First-principles data

Calculations on a V_{Zn} center in wurtzite ZnO (space group No. 186) (charge -1, spin 1/2, about Cs symmetry, nucleus: Zn with 4 O at 1.96 to 1.99 Å, 3.55 Å from the atom with the most spin, mean of 2 alike) with PBEsol on HSE06 geometries (remark: the isotropic part lacks core polarization) yield a ⁶⁷Zn isotropic hyperfine interaction A_iso of -1.95 MHz and a ⁶⁷Zn anisotropic hyperfine constant b (A∥ = a + 2b) of -0.03 MHz.

With PBEsol on HSE06 geometries, we obtain for F on O's site next to interstitial F in InGaZnO4 (space group P2/m) (Ga and Zn ordered in rows, charge +2, spin 1, on the O site with 2 Ga and 2 Zn at a mean 1.99 Å, about C1 symmetry, nucleus: Zn with 5 O at 1.96 to 2.13 Å, 5.05 Å from the atom with the most spin) (remark: the defect's images may have set the spin's place; the isotropic part lacks core polarization) a ⁶⁷Zn isotropic hyperfine interaction A_iso of -8.83 MHz and a ⁶⁷Zn anisotropic hyperfine constant b (A∥ = a + 2b) of 1.54 MHz.